DFT results

Compound & System & Method & Remark & C 1s binding energy (referenced to the vacuum level of the adsorbate-free surface, calibrated to one measured line) [eV] \\
\hline
a-SiO$_2$ (4.1 Si-CH$_3$/nm²) & C atom (in a molecule with no bond to the surface; bonded to 2 C and Si) of intact adsorbed SiPh(OMe)3, surface coverage 0.69 nm⁻² & PBEsol ΔSCF on r2SCAN+rVV10 geometries & its lab check passed, but had no case like this; one small patch, and a learned potential made the glass & 288.84 \\